Simulation summary

reaction RuO(cymene)* → RuO* + cymene* on Ru(10-11), cymene: p-cymene; r2SCAN+rVV10//rev-vdW-DF2 (remark: the same calculation in rev-vdW-DF2 missed its lab check; an adsorbate's ring lies on the surface, and has nearly left its metal; the barrier may be far too high, as the path may not begin at the reactant's lowest pose); E_TS − E_IS, with the adsorbed reactant as initial state 0.87 eV
loss of one H from adsorbed AlH₃(N(CH₃)₃) to adsorbed AlH₂(N(CH₃)₃) plus adsorbed H on the Rh(111) surface precovered with 11.9 Al per nm², 1.01 nm² cell; r2SCAN+rVV10//rev-vdW-DF2 (remark: the same calculation in rev-vdW-DF2 missed its lab check on clean surfaces' barriers; the barrier may be too high, as the path starts above the reactants' lowest state; the surface itself rearranges; the layer rearranges into a higher form than its reference, and a lower one may exist; the search may have missed a lower arrangement of the layer; the slab's lower magnetic state isn't used); E_TS − E_IS, with the adsorbed reactant as initial state 0.08 eV; E_TS relative to the gas-phase reactant -2.03 eV; transition-state energy relative to that on the clean surface, both referenced to the gas phase 2.57 eV
dissociation of adsorbed AlCl2F into AlCl2* and F* on Al-terminated NiAl(100); optB88-vdW//rev-vdW-DF2 (remark: the same calculation in rev-vdW-DF2 missed its lab check); E_TS − E_IS, with the adsorbed reactant as initial state 0.48 eV; E_TS relative to the gas-phase reactant -2.34 eV
reaction Si2H6* → 2 SiH3* on Co/Si-terminated CoSi(100) precovered with 3.2 Me-amd per nm², 1.56 nm² cell, Me-amd: N,N'-dimethylacetamidinate; r2SCAN+rVV10//rev-vdW-DF2 (remark: the same calculation in rev-vdW-DF2 missed its lab check on clean surfaces' barriers; it may split as it lands; the layer has a lower arrangement that the search missed; the saddle has no imaginary mode on a rigid slab; the slab's lower magnetic state isn't used); E_TS − E_IS, with the adsorbed reactant as initial state 0.39 eV
reaction Ru(Me-amd)2(CO)2* → Ru(CH3NC(CH3)NCH2)(Me-amd)(CO)2* + H* on Al-terminated RuAl(100) precovered with 1.9 Me-amd per nm², 1.61 nm² cell, Me-amd: N,N'-dimethylacetamidinate; optB88-vdW//rev-vdW-DF2 (remark: the same calculation in rev-vdW-DF2 missed its lab check on clean surfaces' barriers); E_TS − E_IS, with the adsorbed reactant as initial state 1.43 eV
reaction Al(C2H5)(EtCp)* → Al(C2H5)* + (EtCp)* on Al-terminated Ni2Al3(10-11); RPBE//rev-vdW-DF2 (remark: an adsorbate's ring lies on the surface, and has nearly left its metal; the saddle has no imaginary mode on a rigid slab; the barrier may be too low, as DFT didn't follow the whole path; the top lies below the separated reactants or products); E_TS − E_IS, with the adsorbed reactant as initial state -0.01 eV
conversion of adsorbed Ir(acac)3 into adsorbed Ir(CH₃C(O)CC(CH₃)O)(acac)2 plus adsorbed H on Ir(111) covered beforehand with 3.7 NH per nm², 1.61 nm² cell, acac: acetylacetonate; optB88-vdW//rev-vdW-DF2 (remark: the same calculation in rev-vdW-DF2 missed its lab check on clean surfaces' barriers; the layer has a lower arrangement that the search missed; the layer rearranges into a higher form than its reference, and a lower one may exist; the search may have missed a lower arrangement of the layer); E_TS − E_IS, with the adsorbed reactant as initial state 0.73 eV
the reaction HCN* → CN* + H* on Al/Cu-terminated θ-CuAl2(101); r2SCAN+rVV10//rev-vdW-DF2 (remark: the same calculation in rev-vdW-DF2 missed its lab check; a much lower path may exist); E_TS − E_IS, with the adsorbed reactant as initial state 1.38 eV; E_TS relative to the gas-phase reactant -0.17 eV
dissociation of adsorbed Mo(cyclo[C(CHCH₃)CHCHCHCH]) into Mo* and cyclo[C(CHCH₃)CHCHCHCH]* on Mo(110); optB88-vdW//rev-vdW-DF2 (remark: the same calculation in rev-vdW-DF2 missed its lab check; an adsorbate's ring lies on the surface, and has nearly left its metal); E_TS − E_IS, with the adsorbed reactant as initial state 0.12 eV
reaction Hf(CH3O)(MeCp)2(CH3)* → Hf(cyclo[C(CH2)CHCHCHCH])(CH3O)(MeCp)(CH3)* + H* on Hf/N-terminated HfN(100); optB88-vdW//rev-vdW-DF2 (remark: the same calculation in rev-vdW-DF2 missed its lab check); E_TS − E_IS, with the adsorbed reactant as initial state 1.13 eV; E_TS relative to the gas-phase reactant -1.39 eV
SiClI_ads → SiI_ads + Cl_ads on silicon-terminated Mo₅Si₃(110); rev-vdW-DF2 (remark: this method missed its lab check); E_TS − E_IS, with the adsorbed reactant as initial state 0.75 eV
breakdown of SiF₃CH₃ already adsorbed on platinum (111) into CH₃* and SiF₃*; optB88-vdW//rev-vdW-DF2 (remark: the same calculation in rev-vdW-DF2 missed its lab check); E_TS − E_IS, with the adsorbed reactant as initial state 1.30 eV; E_TS relative to the gas-phase reactant 0.89 eV
reaction Ti(CH3)2Cp2* → Ti(CH3)Cp2* + CH3* on N/Ti-terminated TiN(100); optB88-vdW//rev-vdW-DF2 (remark: the same calculation in rev-vdW-DF2 missed its lab check; the barrier may be too low, as DFT didn't follow the whole path); E_TS − E_IS, with the adsorbed reactant as initial state 0.40 eV; E_TS relative to the gas-phase reactant -0.65 eV
SiF₂I₂* → SiF₂I* + I* on the Ni/Si-terminated NiSi(010) surface (lattice parameters b < a < c); optB88-vdW//rev-vdW-DF2 (remark: the same calculation in rev-vdW-DF2 missed its lab check); E_TS − E_IS, with the adsorbed reactant as initial state 0.09 eV; E_TS relative to the gas-phase reactant -0.58 eV
the reaction SiI3CH3* → CH3* + SiI3* on Si/Ti-terminated C54-TiSi2(131) (axes a < b < c); RPBE//rev-vdW-DF2 (remark: an adsorbate has partly split; it probably has a faster way to split; only an estimate, as no saddle converged); E_TS − E_IS, with the adsorbed reactant as initial state 0.65 eV
SiI₃N(CH₃)₂* → SiI₂N(CH₃)₂* + I* on Si/Ti-terminated Ti₅Si₃(0001); r2SCAN+rVV10//rev-vdW-DF2 (remark: the same calculation in rev-vdW-DF2 missed its lab check; run without spin, with rev-vdW-DF2's change with spin added; the program warned about an electronic state; it probably has a faster way to split; the saddle is mainly another motion than the bond's breaking); E_TS − E_IS, with the adsorbed reactant as initial state 0.00 eV; E_TS relative to the gas-phase reactant -2.03 eV